Q: What does r²SCAN give for Sc₃MgCu₂ in P4/mmm, #123?
A: The hyperbolic bandwidth is 0.00 eV and the mean interband ε″ (800–2500 nm) is 30.

Task: estimate the r²SCAN result for Rb₂Nb₃O₅Cl₇ in C2/c, #15.
Answer: minimum niobium–oxygen bond distance d_min 1.78 angstrom, minimum niobium–chlorine bond distance d_min 2.40 angstrom and minimum rubidium–chlorine bond distance d_min 3.31 angstrom

Task: estimate the r²SCAN result for Ni₄Sn₃Sb in Pmm2, #25.
Answer: elastic stiffness constant C11 189 GPa, elastic stiffness constant C12 86.8 GPa, elastic stiffness constant C13 106 GPa, elastic stiffness constant C22 208 GPa, elastic stiffness constant C23 89.2 GPa and elastic stiffness constant C33 186 GPa

Task: estimate the r²SCAN result for CoGa2Al in Cmcm.
Answer: reflectivity at 450 nm 55 %, reflectivity at 550 nm 54 %, reflectivity at 633 nm 54 % and reflectivity at 650 nm 55 %

Q: What does r2SCAN+rVV10 give for Ca2Zr2BiSb in P4mm?
A: The avg. Bader charge (Ca) is 1.35 e, the avg. Bader charge (Zr) is 0.53 e, the avg. Bader charge (Bi) is -1.83 e and the avg. Bader charge (Sb) is -1.92 e.

Q: What does r2SCAN+rVV10 give for C₃₆H₁₆N₄O₂ in P-1, #2?
A: The electric field gradient V_zz at O is -15.9 ×10²¹ V/m², the quadrupole asymmetry parameter for oxygen is 0.01, the size of the O NMR quadrupolar coupling C_Q is 9.83 MHz and the frequency of the uppermost O NQR line is 2.95 MHz.

Task: estimate the r²SCAN result for TaV₂Al₄ in I4/mmm, #139.
Answer: shear modulus G 102 GPa, Young's modulus 245 GPa, Poisson's ratio σ 0.20, volumetric mass density 6.10 g cm⁻³, inverse volume compressibility 138 GPa and elastic anisotropy index Aᵁ 0.21

Q: What does r2SCAN+U give for Mn₂Ti₃Sn(PO₄)₆ in R3, #146?
A: The elastic stiffness constant C15 is 0.7 GPa.

Task: estimate the r2SCAN+rVV10 shifted to the HSE06 gap result for Ba₄OBr₆ in P6₃mc, #186.
Answer: long-wavelength refractive index 1.83, electronic contribution to the dielectric constant 3.36, refractive index n (λ = 589 nm) 1.87, Δn (long-wavelength limit) 0.005, birefringence at 589 nm 0.005 and V-number 36

Task: estimate the r²SCAN result for Pd₁₃Au₃ in Amm2, #38.
Answer: intraband plasma frequency 4.79 eV, r.m.s. Fermi speed 3.23 ×10⁵ m/s, ρλ 9.31 ×10⁻¹⁶ Ω m², minimum plasma frequency 4.56 eV, highest plasma frequency ω_p in any direction 4.99 eV and product of resistivity and electron mean free path along the most favourable axis 8.61 ×10⁻¹⁶ Ω m²

Task: estimate the r2SCAN+rVV10 shifted to the HSE06 gap result for Sb₂SeS₂ in Pnma, #62.
Answer: computed absorption onset relative to the band gap 0.16 eV, direct absorption onset at α = 10 μm⁻¹ 1.10 eV, α_direct at λ = 589 nm 35 per μm and ideal solar cell efficiency η (thickness L = 0.5 μm, direct absorption) 21.7 %

Q: What does r²SCAN give for BaMgHgF₆ in Imma, #74?
A: The b-axis hole effective mass is 2.2 m₀ and the hole eff. mass (a direction) is 2.4 m₀.